{"formula": "Sc3SnO", "sg": "P4/mbm, No. 127", "case": "temperature: 300", "xc": "PET-MAD, anharmonic (SCPH), on a structure that the potential relaxed and DFT didn't", "lowest static frequency in the superlattice at 300 K by SCPH in a learned potential [cm⁻¹]": 59, "static frequency of the softest mode that doubles the cell at 300 K by SCPH in a learned potential [cm⁻¹]": 84, "anharmonicity σ, with zero-point motion, at 300 K by SCPH in a learned potential": 0.19, "vibrational free energy at 300 K by SCPH in a learned potential [meV per atom]": -1.0, "temperature from which it is stable by SCPH in a learned potential [K]": 0.0, "anharmonicity σ, without zero-point motion, at 300 K by SCPH in a learned potential": 0.18}
{"formula": "LaIrO4", "sg": "P21/c, No. 14", "case": "temperature: 300", "xc": "PET-OMat, anharmonic (SCPH), on a structure that the potential relaxed and DFT didn't", "lowest static frequency in the superlattice at 300 K by SCPH in a learned potential [cm⁻¹]": 12, "static frequency of the softest mode that doubles the cell at 300 K by SCPH in a learned potential [cm⁻¹]": 12, "anharmonicity σ, with zero-point motion, at 300 K by SCPH in a learned potential": 0.24, "vibrational free energy at 300 K by SCPH in a learned potential [meV per atom]": 23.2, "temperature from which it is stable by SCPH in a learned potential [K]": 100, "anharmonicity σ, without zero-point motion, at 300 K by SCPH in a learned potential": 0.22}
{"formula": "NaCuGe", "sg": "I4/mmm, No. 139", "case": "temperature: 300", "xc": "PET-OMAD, anharmonic (SCPH), on a structure that the potential relaxed and DFT didn't", "lowest static frequency in the superlattice at 300 K by SCPH in a learned potential [cm⁻¹]": 20, "static frequency of the softest mode that doubles the cell at 300 K by SCPH in a learned potential [cm⁻¹]": 29, "anharmonicity σ, with zero-point motion, at 300 K by SCPH in a learned potential": 0.29, "vibrational free energy at 300 K by SCPH in a learned potential [meV per atom]": -35.2, "temperature from which it is stable by SCPH in a learned potential [K]": 0.0, "anharmonicity σ, without zero-point motion, at 300 K by SCPH in a learned potential": 0.28}
{"formula": "Sc3IrAg2", "sg": "P-3m1", "case": "temperature: 300", "xc": "PET-MAD, anharmonic (SCPH), on a structure that the potential relaxed and DFT didn't", "lowest static frequency in the superlattice at 300 K by SCPH in a learned potential [cm⁻¹]": 30, "static frequency of the softest mode that doubles the cell at 300 K by SCPH in a learned potential [cm⁻¹]": 53, "anharmonicity σ, with zero-point motion, at 300 K by SCPH in a learned potential": 0.24, "vibrational free energy at 300 K by SCPH in a learned potential [meV per atom]": -40.1, "temperature from which it is stable by SCPH in a learned potential [K]": 0.0, "anharmonicity σ, without zero-point motion, at 300 K by SCPH in a learned potential": 0.24}